Ga₄In₂PSb₅ [No. 156] | DFT (LDA) | computed energy band gap: 0.0 eV
C₄H₄I₂ZnN₂ [No. 74], 6 GPa | optB88-vdW | computed energy band gap: 0.9 eV
NbO₅V [No. 129] | DFT-HSE06 | computed energy band gap: 3.0 eV
La2Zr2O7 [Fd-3m] | DFT-HSE06 | computed energy band gap: 5.7 eV
CuK₇O₄ [No. 44], in the K₇NaO₄ lattice | vdW-DF3-opt2 | computed energy band gap: 0.0 eV
F₆NNbO₂ [No. 12] | HSE06+D3(BJ) | computed energy band gap: 6.0 eV
GaInMgO₄ [No. 160], -1.6% equibiaxial strain in (0001) | PBEsol0 | computed energy band gap: 4.4 eV
BeHg3S4 [P-43m], at 2 GPa | DFT-HSE06 | computed energy band gap: 1.4 eV